cubic Y2O3 (space group Ia-3), Si on Y's site next to Zr on Y's site, charge -1, C1 symmetry, local vibrational mode: the 2nd highest of 2 found about its light atoms, mainly a stretch of O-Si; r2SCAN; squared amplitude of the normalised mass-weighted eigenvector on one O atom at a distance of 1.72 Å from the defect Si: 0.53; KE(defect Si)/KE(mode): 0.22; kinetic energy distribution (KED) fraction for one oxygen atom in the vicinity of the defect: 0.07; squared amplitude of the normalised mass-weighted eigenvector on one O atom at a distance of 1.71 Å from the defect Si: 0.02; angle of the mode eigenvector to a ⟨110⟩ axis at the defect's silicon atom: 21 deg
quartz-type GeO<sub>2</sub>, defect pair of aluminum on the germanium site and hydrogen in an interstitial position, charge 0, C1 symmetry, local vibrational mode: the 4th highest of 6, in a phonon gap; r2SCAN; mode kinetic energy fraction on the smaller contributor of 2 nearby Ge atoms: 0.02
wurtzite GaN (space group P63mc), B on Ga's site next to interstitial Be, charge +2, Cs symmetry, local vibrational mode: the 4th highest of 13, shared by the defect's Be and B; r2SCAN; KE(defect Be)/KE(mode): 0.32; squared amplitude of the normalised mass-weighted eigenvector on one N atom at a distance of 1.46 Å from the defect B: 0.29; KE(defect B)/KE(mode): 0.25; squared amplitude of the normalised mass-weighted eigenvector on one N atom at a distance of 1.55 Å from the defect B: 0.05; squared amplitude of the normalised mass-weighted eigenvector on one N atom at a distance of 1.56 Å from the defect B: 0.03; squared amplitude of the normalised mass-weighted eigenvector on one N atom at a distance of 1.64 Å from the defect Be: 0.03
monoclinic ZrO<sub>2</sub> (space group P2<sub>1</sub>/c, No. 14), defect pair of silicon on the zirconium site and fluorine in an interstitial position, charge -1, C1 symmetry, local vibrational mode: the highest of 4, shared by the defect's Si and F; r2SCAN; KE(defect Si)/KE(mode): 0.46; KE(defect F)/KE(mode): 0.31; squared amplitude of the normalised mass-weighted eigenvector on one O atom at a distance of 1.60 Å from the defect Si: 0.19; squared amplitude of the normalised mass-weighted eigenvector on one O atom at a distance of 1.62 Å from the defect Si: 0.02
4H-SiC (space group P6<sub>3</sub>mc, No. 186), defect pair of boron on the silicon site and oxygen in an interstitial position, 4H polytype, charge -1, Cs symmetry, local vibrational mode: the 3rd highest of 5; r2SCAN (remark: may lie within the host's longitudinal optical band); KE(defect B)/KE(mode): 0.35; mode KE fraction on one C (1.42 Å from defect O): 0.26; KE(defect O)/KE(mode): 0.06; mode KE fraction on one C (1.75 Å from defect B): 0.06; mode KE fraction on one C (1.72 Å from defect B): 0.04; mode KE fraction on one C (1.73 Å from defect B): 0.04
anatase TiO<sub>2</sub>, defect pair of aluminum on the titanium site and nitrogen on the oxygen site, charge +4, C1 symmetry, local vibrational mode: the 2nd highest of 4, an asymmetric O-N-O stretch; r2SCAN (remark: the structure may be metastable in r2SCAN); KE(defect N)/KE(mode): 0.62; squared amplitude of the normalised mass-weighted eigenvector on one O atom at a distance of 1.27 Å from the defect N: 0.24; squared amplitude of the normalised mass-weighted eigenvector on one O atom at a distance of 1.26 Å from the defect N: 0.12; angle between the c axis and the displacement of the defect N atom: 88 deg
monoclinic HfO<sub>2</sub> (space group P2<sub>1</sub>/c, No. 14), defect pair of calcium on the hafnium site and nitrogen on the oxygen site, charge +3, at a 3-fold site of O, C1 symmetry, local vibrational mode: the highest of 2; r2SCAN (remark: the structure may be metastable in r2SCAN); KE(defect N)/KE(mode): 0.67; squared amplitude of the normalised mass-weighted eigenvector on one O atom at a distance of 1.39 Å from the defect N: 0.17; squared amplitude of the normalised mass-weighted eigenvector on one O atom at a distance of 1.42 Å from the defect N: 0.11; squared amplitude of the normalised mass-weighted eigenvector on one O atom at a distance of 1.46 Å from the defect N: 0.04
A-La<sub>2</sub>O<sub>3</sub>, defect pair of yttrium on the lanthanum site and hydrogen in an interstitial position, charge -1, Cs symmetry, local vibrational mode: the 2nd highest of 4; r2SCAN; KE(defect H)/KE(mode): 0.94; angle between the c axis and the displacement of the defect H atom: 88 deg
cubic ZnS, defect pair of chlorine on the sulfur site and hydrogen in an interstitial position, charge 0, C2v symmetry, local vibrational mode: the highest of 4, an asymmetric Zn-H-Zn stretch; r2SCAN; KE(defect H)/KE(mode): 0.99; angle of the mode eigenvector to a ⟨110⟩ axis at the defect's hydrogen atom: 0 deg
zircon-type HfSiO<sub>4</sub>, defect pair of boron on the silicon site and titanium on the hafnium site, charge -1, C2v symmetry, local vibrational mode: the 2nd highest of 4, in a phonon gap; r2SCAN; fraction of the mode's kinetic energy on an O atom 1.48 Å from the defect's B (smaller fraction of 2 such atoms): 0.02; angle between the c axis and the displacement of the defect B atom: 1 deg
AlN, defect pair of lithium on the aluminum site and hydrogen in an interstitial position, charge -1, C3v symmetry, local vibrational mode: the 2nd highest of 2, mostly of atoms other than the defect's H and Li, in a phonon gap; r2SCAN; squared amplitude of the normalised mass-weighted eigenvector on one N atom at a distance of 2.36 Å from the defect Li: 0.14; highest single-atom kinetic energy fraction of the mode among 3 N neighbors at 1.92 Å from the defect Li atom: 0.09; fractional contribution to the mode's kinetic energy from the 2nd largest contributor of 3 nitrogen atoms 1.92 Å from the defect's lithium: 0.07; proportion of the vibrational mode's kinetic energy carried by an N neighbour 1.92 Å away from the Li of the defect (3rd greatest share of 3 such neighbours): 0.06; highest single-atom kinetic energy fraction of the mode among 3 Al neighbors at 2.57 Å from the defect Li atom: 0.03; squared amplitude of the normalised mass-weighted eigenvector on one N atom at a distance of 1.01 Å from the defect H: 0.03
wurtzite ZnO (space group P63mc), Ag on Zn's site next to Al on Zn's site, charge 0, C1 symmetry, local vibrational mode: the highest of 8, mainly a stretch of O-Al; r2SCAN; squared amplitude of the normalised mass-weighted eigenvector on one O atom at a distance of 1.75 Å from the defect Al: 0.60; KE(defect Al)/KE(mode): 0.36; angle between the c axis and the displacement of the defect Al atom: 67 deg
2H-WS2 (space group P63/mmc), Ta on W's site next to interstitial H, 2H polytype, at the measured lattice, charge 0, C2v symmetry, local vibrational mode: the 4th highest of 4, mostly of atoms other than the defect's H, in a phonon gap; r2SCAN; higher of the kinetic energy distribution (KED) fractions for the 2 tungsten atoms 1.83 Å from the defect's hydrogen: 0.24; fraction of the mode's kinetic energy on a W atom 1.83 Å from the defect's H atom (smaller fraction of 2 such atoms): 0.23; mode KE fraction on one Ta (1.91 Å from defect H): 0.22
InP, defect pair of magnesium on the indium site and a phosphorus antisite on the indium site, charge +1, Cs symmetry, local vibrational mode: the 3rd highest of 12 found about its light atoms; r2SCAN (remark: further local modes may be missing); KE(defect Mg)/KE(mode): 0.36; higher of the kinetic energy distribution (KED) fractions for the 2 phosphorus atoms 2.50 Å from the defect's magnesium: 0.19; fraction of the mode's kinetic energy on a P atom 2.50 Å from the defect's Mg atom (smaller fraction of 2 such atoms): 0.19; KE(defect P)/KE(mode): 0.11; mode KE fraction on P at 2.27 Å from the defect P (maximum over 2 such atoms): 0.02; mode KE fraction on a P neighbor at 2.27 Å from the defect P (lower value of 2 such neighbors): 0.02
diamond-cubic Ge (space group Fd-3m), S on Ge's site next to interstitial H, at the measured lattice, charge +1, C3v symmetry, local vibrational mode: the highest of 3, mainly a stretch of Ge-H; r2SCAN (remark: the cell may be too small); KE(defect H)/KE(mode): 0.99; angle of the mode eigenvector to a ⟨111⟩ axis at the defect's hydrogen atom: 0 deg
CuAu-I ordered In<sub>0.5</sub>Ga<sub>0.5</sub>As, defect pair of sulfur on the arsenic site and hydrogen in an interstitial position, In and Ga in alternate (001) planes (the real alloy is mostly random), charge 0, Cs symmetry, local vibrational mode: the 4th highest of 5; r2SCAN; KE(defect S)/KE(mode): 0.75; mode KE fraction on one Ga (2.37 Å from defect S): 0.14; angle between the c axis and the displacement of the defect S atom: 39 deg
rhombohedral LaAlO<sub>3</sub> (space group R-3c, No. 167), defect pair of hydrogen in an interstitial position and hydrogen in an interstitial position, charge +2, Ci symmetry, local vibrational mode: the 2nd highest of 5, shared by the defect's H and H; r2SCAN; fraction of the mode's kinetic energy on one of the two H atoms of the defect: 0.51; E<sub>kin</sub>(atom)/E<sub>kin</sub>(mode) for the other of the two H atoms in the defect: 0.44; proportion of the vibrational mode's kinetic energy carried by an O neighbour 0.98 Å away from the H of the defect (greater share of 2 such neighbours): 0.03; fraction of the mode's kinetic energy on an O atom 0.98 Å from the defect's H (smaller fraction of 2 such atoms): 0.03; inclination to the c axis of the motion of one atom of the defect's hydrogen pair: 52 deg
GaAs, defect pair of carbon on the arsenic site and lithium in an interstitial position, charge 0, C3v symmetry, local vibrational mode: the highest of 4, mainly a stretch of Ga-C; r2SCAN; KE(defect C)/KE(mode): 0.93; mode KE fraction on one Ga (2.09 Å from defect C): 0.03; KE(defect Li)/KE(mode): 0.03; angle of the mode eigenvector to a ⟨111⟩ axis at the defect's carbon atom: 0 deg
GaSb, defect pair of zinc on the gallium site and hydrogen in an interstitial position, charge 0, C3v symmetry, local vibrational mode: the highest of 2, mainly a stretch of Sb-H; r2SCAN; KE(defect H)/KE(mode): 0.99; angle of the mode eigenvector to a ⟨111⟩ axis at the defect's hydrogen atom: 0 deg
zinc-blende GaP (space group F-43m), O on P's site next to O on P's site, charge +2, C2v symmetry, local vibrational mode: the 4th highest of 6 found about its light atoms, shared by the defect's O and O; r2SCAN (remark: may lie within the host's longitudinal optical band); fraction of the mode's kinetic energy on one of the two O atoms of the defect: 0.36; E<sub>kin</sub>(atom)/E<sub>kin</sub>(mode) for the other of the two O atoms in the defect: 0.36; angle of the mode eigenvector to a ⟨110⟩ axis at one of the defect's two oxygen atoms: 0 deg
ordered Hf<sub>0.5</sub>Zr<sub>0.5</sub>O<sub>2</sub> (space group Pc, No. 7), defect pair of scandium on the hafnium site and silicon on the hafnium site, polar orthorhombic phase, Hf and Zr in alternate (001) planes, charge -1, C1 symmetry, local vibrational mode: the 2nd highest of 3, mainly a stretch of O-Si; r2SCAN (remark: the structure may be metastable in r2SCAN); squared amplitude of the normalised mass-weighted eigenvector on one O atom at a distance of 1.65 Å from the defect Si: 0.59; KE(defect Si)/KE(mode): 0.23; squared amplitude of the normalised mass-weighted eigenvector on one O atom at a distance of 1.67 Å from the defect Si: 0.08